Simulation summary

IrO2 (P42/mnm)
functional: rev-vdW-DF2
bulk modulus: 283 GPa

wurtzite InSb
functional: revPBE
bulk modulus: 34 GPa
measured: InSb (F-43m): bulk modulus = 46.9 GPa (298 K, from single-crystal elastic constants)